Within r²SCAN+SOC, Co₂ZnIn₅ (P4₂/m, #84) is found to have a magnetocrystalline anisotropy K of -0.19 MJ/m³ and a MCA energy of -0.094 meV per magnetic atom.